Simulation summary

With PBE0-D3(BJ), we obtain for the gas-phase reaction Ti(OEt)4 → Ti(OEt)3 + OEt a Ti-L bond length in the reactant (L = leaving ligand, bound through O) of 1.797 Å, a summed Wiberg-Mayer bond order to the departing ligand of 0.96, a relaxed force constant (1/compliance constant) of the scissile bond of 332 N/m, a Bader charge of the leaving ligand in the reactant of -0.58 e and a ΔE_elec for dissociation into unrelaxed fragments of 443 kJ mol⁻¹.